First-principles data

crystal & space group & system & theory & result \\
\hline
TiTaNbIr & F-43m & - & HSE & D(E) averaged from about 0.2 eV below to about 0.2 eV above E$_F$ 0.672 states/eV per atom; Fermi-surface average of v$_F$ 4.180 10⁵ m/s \\
SrPd5 & P6/mmm & - & r2SCAN+rVV10+SOC & D(E) averaged from about 0.2 eV below to about 0.2 eV above E$_F$ 0.865 states/eV per atom \\
Y2CoPtB & P4/mmm & - & GGA-PBEsol & D(E) averaged from about 0.2 eV below to about 0.2 eV above E$_F$ 0.622 states/eV per atom; Voigt–Reuss–Hill shear modulus 41.08 GPa; Hill Young's modulus E$_H$ 110.1 GPa; elastic stiffness coefficient c$_{11}$ 204.0 GPa; elastic stiffness coefficient c$_{12}$ 59.86 GPa; elastic stiffness coefficient c$_{13}$ 51.60 GPa \\
Sc2SbBi & P63/mmc & +1.5% biaxial strain in the (0001) plane & GGA-PBEsol & D(E) averaged from about 0.2 eV below to about 0.2 eV above E$_F$ 0.237 states/eV per atom; strain-induced change in total energy 3.554 meV per atom; average in-plane stress (tensile positive) 1.403 GPa \\
B2 RuAl & Pm-3m & -3.6% uniaxial strain along [001], other dimensions held & r²SCAN & D(E) averaged from about 0.2 eV below to about 0.2 eV above E$_F$ 0.709 states/eV per atom; Fermi-surface average of v$_F$ 6.102 10⁵ m/s; free-carrier plasma energy averaged over all directions 8.290 eV; intraband plasma energy for polarisation parallel to the basal plane 8.231 eV; intraband plasma energy for polarisation parallel to the c axis 8.405 eV; ρ$_{0λ}$ averaged over transport directions 5.451 10⁻¹⁶ Ω m² \\
YbNi2Si2 & I4/mmm & +1.5% biaxial strain in the (100) plane & r2SCAN+SOC & D(E) averaged from about 0.2 eV below to about 0.2 eV above E$_F$ 2.365 states/eV per atom \\
Ba$_2$ZrNbO$_6$ & Fm$\bar{3}$m & - & HSEsol & D(E) averaged from about 0.2 eV below to about 0.2 eV above E$_F$ 0.191 states/eV per atom \\
nickel trialuminide & Pmmm & - & HISS & D(E) averaged from about 0.2 eV below to about 0.2 eV above E$_F$ 0.317 states/eV per atom \\